{"compound": "CuGaAl(1 0 0) surface", "space_group": "P4/nmm", "system": "22.4 Å slab", "method": "optB88-vdW", "near-Fermi-level density of states (DOS, window half-width ≈ 0.2 eV) [states/eV per atom]": 0.346}